Calculated properties

According to r2SCAN, Mg12O11 [P4/mmm, #123] has a volume of 9.8 Å³ per atom.